Computed values

With GFN1-xTB (tight binding), we obtain for Zr2TiSe6 (space group P-31m) (remark: doubtful: it relaxed to a cell whose proportions differ from the given one's by over 8%) a density of states within about 0.2 eV of the Fermi level of 1.331 states/eV per atom, an elastic constant C11 of 79.46 GPa, an elastic constant C12 of 26.30 GPa, an elastic constant C13 of 22.58 GPa, an elastic constant C33 of 66.61 GPa and an elastic constant C44 of -5.65 GPa. With DFT-PBEsol, we obtain for Y2NiZn (space group P4/mmm) an elastic constant C13 of 54.73 GPa, an elastic constant C33 of 115.5 GPa, an elastic constant C44 of 34.02 GPa, a Poisson's ratio (Hill average) of 0.299, a longitudinal speed of sound in a polycrystal of 4.513 km/s and a transverse speed of sound in a polycrystal of 2.417 km/s.